Calculations on Na2MgGeO4 (space group Pc) with r2SCAN yield a volume per atom of 13.3 Å³/atom.
With r2SCAN, we obtain for Ba3Pd6Tl5 (space group No. 71) a volume per atom of 24.8 Å³/atom.
Calculations on Ba3Hf2O7 (space group No. 139) with r2SCANh yield a volume per atom of 15.8 Å³/atom.
With r2SCAN, we obtain for CuAlGeTe4 (space group No. 82) a volume per atom of 29.7 Å³/atom.